Simulation summary

r²SCAN gives lanthanum diffusing by the vacancy mechanism in titanium silicide (TiSi₂) (Cmcm, #63) (replacing silicon, paired with a silicon vacancy, with a < c < b) (remark: not checked against measurements) a binding energy of the solute–vacancy pair (positive values mean binding) of 2.62 eV.
r²SCAN gives Ir migration by the vacancy mechanism in AuAl2 (Fm-3m) (on Al's site, paired with a vacancy of Al) (remark: not checked against measurements) a binding energy of the solute–vacancy pair (positive values mean binding) of 1.48 eV.
optB86b-vdW on r2SCAN geometries predicts that silicon diffusing by the vacancy mechanism in intermetallic RuAl (Pm3̄m, #221) (initial configuration Si on Ru site plus V(Ru), ground-state pair has Si shifted to the Al site) (remark: not checked against measurements; the host rearranges differently round the pair and the lone vacancy) has a binding energy of the solute–vacancy pair (positive values mean binding) of 1.09 eV.
r²SCAN gives gold diffusing by the vacancy mechanism in zirconium boride (ZrB₂) (P6/mmm, #191) (on the Zr sublattice, in a pair with one Zr vacancy) (remark: not checked against measurements; may not be converged with the cell's size) a binding energy of the solute–vacancy pair (positive values mean binding) of 0.65 eV.
r²SCAN gives Os migration by the vacancy mechanism in Mo3Al (Pm-3n) (on Mo's site, paired with a vacancy of Mo) (remark: not checked against measurements) a binding energy of the solute–vacancy pair (positive values mean binding) of 0.36 eV.
PBEsol on r2SCAN geometries predicts that osmium diffusing by the vacancy mechanism in vanadium aluminum carbide (V₂AlC) (P6₃/mmc, #194) (on the Al sublattice, in a pair with one Al vacancy) (remark: not checked against measurements) has a binding energy of the solute–vacancy pair (positive values mean binding) of -0.03 eV.
PBEsol on r2SCAN geometries predicts that palladium diffusing by the vacancy mechanism in iridium oxide (IrO₂) (P4₂/mnm, #136) (on the Ir sublattice, in a pair with one Ir vacancy) (remark: not checked against measurements; a structure wasn't relaxed in its final electronic state) has a binding energy of the solute–vacancy pair (positive values mean binding) of 0.07 eV.
PBEsol on r2SCAN geometries gives osmium diffusing by the vacancy mechanism in intermetallic RhAl (Pm3̄m, #221) (on the Rh sublattice, in a pair with one Rh vacancy) (remark: not checked against measurements) a binding energy of the solute–vacancy pair (positive values mean binding) of -0.06 eV.
optB86b-vdW on r2SCAN geometries gives ruthenium diffusing by the vacancy mechanism in rhodium silicide (RhSi) (Pnma, #62) (substitutional on the Rh site, paired with a Rh vacancy, b < a < c setting) (remark: not checked against measurements) a binding energy of the solute–vacancy pair (positive values mean binding) of 0.08 eV.
optB86b-vdW on r2SCAN geometries predicts that copper diffusing by the vacancy mechanism in molybdenum silicide (Mo₃Si) (Pm3̄n, #223) (on the Mo sublattice, in a pair with one Mo vacancy) (remark: not checked against measurements) has a binding energy of the solute–vacancy pair (positive values mean binding) of 0.60 eV.
optB86b-vdW on r2SCAN geometries gives Cr migration by the vacancy mechanism in NbB2 (P6/mmm) (on Nb's site, paired with a vacancy of Nb) (remark: not checked against measurements) a binding energy of the solute–vacancy pair (positive values mean binding) of -0.01 eV.
RPBE on r2SCAN geometries gives yttrium diffusing by the vacancy mechanism in intermetallic TiAl₃ (I4/mmm, #139) (on the Al sublattice, in a pair with one Al vacancy) (remark: not checked against measurements) a binding energy of the solute–vacancy pair (positive values mean binding) of 0.48 eV.
r²SCAN predicts that antimony diffusing by the vacancy mechanism in titanium tantalum nitride (TiTaN₂) (I4₁/amd, #141) (ordered compound, not a random alloy, X_N–V_N pair (X = migrating atom)) (remark: not checked against measurements) has a binding energy of the solute–vacancy pair (positive values mean binding) of 0.44 eV.
PBEsol on r2SCAN geometries gives Na migration by the vacancy mechanism in ZrC (Fm-3m) (on Zr's site, paired with a vacancy of Zr) (remark: not checked against measurements) a binding energy of the solute–vacancy pair (positive values mean binding) of 3.56 eV.
PBEsol on r2SCAN geometries gives rhenium diffusing by the vacancy mechanism in intermetallic IrAl (Pm3̄m, #221) (on the Al sublattice, in a pair with one Al vacancy) (remark: not checked against measurements) a binding energy of the solute–vacancy pair (positive values mean binding) of 0.20 eV.
RPBE on r2SCAN geometries gives Pd migration by the vacancy mechanism in ZrSi2 (Cmcm) (on Si's site, paired with a vacancy of Si, axes c < a < b) (remark: not checked against measurements) a binding energy of the solute–vacancy pair (positive values mean binding) of -0.22 eV.
RPBE on r2SCAN geometries gives titanium diffusing by the vacancy mechanism in molybdenum carbide (MoC) (P6̄m2, #187) (on the Mo sublattice, in a pair with one Mo vacancy) (remark: not checked against measurements) a binding energy of the solute–vacancy pair (positive values mean binding) of 0.29 eV.
PBEsol on r2SCAN geometries predicts that cadmium diffusing by the vacancy mechanism in intermetallic Al₃Sc (Pm3̄m, #221) (on the Al sublattice, in a pair with one Al vacancy) (remark: not checked against measurements) has a binding energy of the solute–vacancy pair (positive values mean binding) of 0.01 eV.
RPBE on r2SCAN geometries predicts that germanium diffusing by the vacancy mechanism in intermetallic Ru₂Al₃ (I4/mmm, #139) (initial configuration Ge on Ru site plus V(Ru), ground-state pair has Ge shifted to the Al site) (remark: not checked against measurements; the host rearranges differently round the pair and the lone vacancy) has a binding energy of the solute–vacancy pair (positive values mean binding) of 0.65 eV.
optB86b-vdW on r2SCAN geometries predicts that cobalt diffusing by the vacancy mechanism in iridium silicide (IrSi) (Pnma, #62) (substitutional on the Si site, paired with a Si vacancy, b < a < c setting) (remark: not checked against measurements) has a binding energy of the solute–vacancy pair (positive values mean binding) of 0.26 eV.
PBEsol on r2SCAN geometries predicts that vanadium diffusing by the vacancy mechanism in intermetallic ScAl (Pm3̄m, #221) (on the Al sublattice, in a pair with one Al vacancy) (remark: not checked against measurements) has a binding energy of the solute–vacancy pair (positive values mean binding) of -0.09 eV.
PBEsol on r2SCAN geometries predicts that gold diffusing by the vacancy mechanism in molybdenum nitride (MoN) (Pnma, #62) (on the Mo site, paired with a V_Mo, axes b < c < a) (remark: not checked against measurements; the perfect host can distort, which makes this less sure; a structure wasn't relaxed in its final electronic state) has a binding energy of the solute–vacancy pair (positive values mean binding) of 1.03 eV.
r²SCAN gives germanium diffusing by the vacancy mechanism in zirconium nitride (ZrN) (Fm3̄m, #225) (on the N sublattice, in a pair with one N vacancy) (remark: not checked against measurements) a binding energy of the solute–vacancy pair (positive values mean binding) of 0.15 eV.
optB86b-vdW on r2SCAN geometries predicts that potassium diffusing by the vacancy mechanism in niobium silicide (NbSi₂) (P6₂22, #180) (on the Si sublattice, in a pair with one Si vacancy) (remark: not checked against measurements) has a binding energy of the solute–vacancy pair (positive values mean binding) of 1.92 eV.